Computed values

[r²SCAN] BaCa2Pt2 in I4/mmm: Im ε_inter at ħω = 3 eV = 7.3, Im ε_inter at ħω = 5 eV = 4.8
[r²SCAN with spin–orbit coupling] Ni2Ir in C2/m: anisotropy constant K = 24.1 MJ/m³, magnetocrystalline anisotropy energy = 1.8 meV per magnetic atom, magnetocrystalline anisotropy field μ₀H_A = 82 T, hardness parameter κ = 7.47, upper bound on (BH)_max = 108 kJ/m³, spin magnetisation = 0.74 T